According to HSEsol+SOC, Ag₅Br₂F₃ (C2/m) has a calculated energy band gap of 1.19 eV.
According to HSE, the neutral Nᵢ defect in Ir₃Ni₄ (I4/mmm) (35-atom cell) has a near-Fermi-level density of states (DOS, window half-width ≈ 0.4 eV) of 0.738 states/eV per atom.
According to r²SCAN, CuRb₂S₄Ta (Fddd) has a calculated widest gap in the density of states around E_F of 2.598 eV and a calculated energy gap between occupied and unoccupied states of 2.598 eV.
At the HSE level, the (100) surface of Ta6CrRu (I4/mmm) (8.9 Å film) (remark: doubtful: it includes the strain energy of another functional's geometry) shows a surface energy γ of 3.00 J/m2.
At the GGA-PBEsol level, SSc (P6₃/mmc) shows a formation enthalpy of -2.04 eV/atom. In the lab, SSc (NaCl type, Fm-3m) shows a formation enthalpy of -2.14 eV/atom (298 K).
At the HSE level, a (110) slab of NbTaTi₃ (C2/m) (12.8 Å film) shows an electron work function of 3.54 eV.
At the PBEsol+DMFT level, a (110) slab of MoNiO₄ (Cmcm) (14.1 Å film) shows a largest local d moment surviving at long times in the paramagnet of 1.854 Bohr magnetons and a largest instantaneous d-shell magnetic moment of 1.899 Bohr magnetons.
According to r²SCAN, Au₃Y₄Zn (Pmm2) has a lattice parameter along the a axis of 3.729 Å, a cell parameter along the b axis of 4.603 Å and a lattice constant c of 11.05 Å.
At the r²SCAN level, GeSi3 (Pm) shows a lattice parameter along the a axis of 6.705 Å, a cell parameter along the b axis of 3.871 Å and a lattice constant c of 12.79 Å.
At the r2SCAN+SOC level, the (10-11) surface of AlB2-type TaB2 (P6/mmm) (4.1 Å film) shows an electron work function of 4.69 eV. As measured, TaB2 (P6/mmm) has a work function of 4.09 eV (298 K).
According to r²SCAN, the S_P defect (site 1 of 2) in AsMg₂P₃Si₂ (C2) (16.7% S) has a lattice parameter along the a axis of 12.28 Å, a cell parameter along the b axis of 5.645 Å, a lattice constant c of 5.769 Å, a mean dopant–neighbour distance over the 4 closest atoms of 2.482 Å and a relative change in volume per atom of 1.115 %.
At the HISS level, a (001) slab of Ag₄Cu₃ (C2/m) (15.1 Å film) shows a calculated energy band gap of 0.00 eV.
According to r²SCAN, ZrMnRh2 (Fm-3m) has a near-Fermi-level density of states (DOS, window half-width ≈ 0.2 eV) of 0.300 states/eV per atom, a mean Fermi velocity ⟨v_F⟩ of 4.625 10⁵ m/s, a near-E_F spin polarization of 1.31 % and a largest single-site spin moment (m_max) of 4.067 Bohr magnetons.
According to r2SCAN+D3(BJ), neutral antisite vanadium on the titanium sublattice in BaO₈TiV₂ (C2/m) (48-atom cell) has a calculated widest gap in the density of states around E_F of 1.677 eV and a calculated energy gap between occupied and unoccupied states of 0.691 eV.
According to HSE, K₂Pd₃Se₄ (Fddd) has a calculated widest gap in the density of states around E_F of 1.530 eV and a calculated energy gap between occupied and unoccupied states of 1.530 eV.
According to HSE, a (100) slab of Cd₂SeTe₂Zn (I4̄m2) (6.6 Å film) has a mean nearest-neighbor separation of 2.637 Å, a slab thickness between the outermost nuclei of 4.928 Å and a shortest interatomic distance d_min of 2.605 Å.